Simulation summary

[r2SCAN+rVV10] SrNiAuZn2 in Cmcm (remark: doubtful): ΔE_mix vs. I4/mmm SrAu2Zn2 and I4/mmm SrNi2Zn2 = -14.91 meV/atom